DFT results

RPBE//r2SCAN+rVV10 run on clean (111) facet of Cu, full inhibitor layer of chlorotrimethylsilane (bound by SiMe3Cl → SiC3H9* + Cl*), inhibitor coverage 2.0 nm⁻² (molecules), 1.48 nm² cell (remark: r2SCAN+rVV10 missed its lab check on layers' densities and losses; this layer may not form) finished: mean reaction energy per molecule = 0.87 eV, adsorption reaction energy of the weakest-bound molecule in the layer (negative = exothermic) = 0.94 eV
HSE run on 4H-SiC in P63mc, S on C's site, in its lowest form at each charge (remark: not checked against measurements) finished: hydrostatic strain-induced shift in formation energy for charge state q = +1 at ΔV/V = -1.5%, with E_F at the valence band maximum = 222 meV, hydrostatic strain-induced shift in formation energy for charge state q = +1 at ΔV/V = +1.5%, with E_F at the valence band maximum = -218 meV, strain-induced shift in formation energy under -2% in-plane biaxial strain on (001), q = +1, E_F = E_VBM = 627 meV, strain-induced shift in formation energy under +2% in-plane biaxial strain on (001), q = +1, E_F = E_VBM = -469 meV, strain-induced shift in formation energy for the lowest-energy defect orientation, uniaxial stress along [100], -1% strain, q = +1, E_F = E_VBM = 164 meV, strain-induced shift in formation energy for the lowest-energy defect orientation, uniaxial stress along [100], +1% strain, q = +1, E_F = E_VBM = -84 meV